Computed values

[r²SCAN] Pt₃Hf₅ (space group P-4m2, no. 115), [001] axis strained uniaxially by +2%: a-axis lattice constant = 5.278 Å, cell length c = 5.383 Å, density ρ = 16.36 g/cc, mean nearest-neighbour (NN) spacing = 2.709 Å, shortest bond length from Hf to its first coordination sphere = 2.628 Å, largest Hf–ligand distance in the first coordination shell = 3.400 Å